We ran optB86b-vdW on Mg$_4$Te$_2$I$_3$Br in Cm (remark: doubtful) and found that its m$_e$* is 0.34 m0.
When post-aragonite CaCO3 in Pmmn is calculated with DFT (PBEsol) (remark: doubtful), the m$_e$* is 1.88 m0.